hexagonal MnNiP [P-62m]
functional: r2SCAN, from the Fermi surface
mean plasma frequency: 1.87 eV

monoclinic BaAu2Bi2 [P21/m]
functional: PBE, from the Fermi surface
mean plasma frequency: 3.47 eV

orthorhombic ScZrPdN [Cmcm]
functional: r2SCAN, from the Fermi surface
mean plasma frequency: 2.98 eV

Ba3TlN [P63/mmc]
functional: PBEsol, from the Fermi surface
mean plasma frequency: 2.84 eV

rhombohedral Y3Zn4Te [R-3m]
functional: r2SCAN, from the Fermi surface
mean plasma frequency: 3.05 eV

tetragonal Zr5Te4 [I4/m]
functional: r2SCAN+rVV10, from the Fermi surface
mean plasma frequency: 2.50 eV

orthorhombic V10Ge3Si3 [Fmm2]
functional: r2SCAN+rVV10, from the Fermi surface
mean plasma frequency: 1.84 eV

tetragonal HoAgSb2 [P4/nmm]
functional: r2SCAN+rVV10, from the Fermi surface
mean plasma frequency: 4.76 eV

tetragonal Nb4CrGe3 [I4/mcm]
functional: r2SCAN, from the Fermi surface
mean plasma frequency: 1.99 eV

Ca5Ge3 [I4/mcm]
functional: r2SCAN, from the Fermi surface
mean plasma frequency: 0.79 eV

monoclinic LaIrB [P21/c]
functional: PBE, from the Fermi surface
mean plasma frequency: 1.96 eV

monoclinic TaNi3 [P21/m]
functional: r2SCAN, from the Fermi surface
mean plasma frequency: 2.74 eV